First-principles data

B5N2As3 (R3m), pressurized to 3 GPa by HSE06 (remark: doubtful) => theoretical electronic band gap 0.43 eV
ScInAl2N4 (C2/m) by AM05 => volume 10.1 Å3/atom